First-principles data

With MACE-MPA-0 (machine-learned potential), we obtain for Ta2Cr [I4/mmm] an average volume per atom of 16.0 Å³ per atom.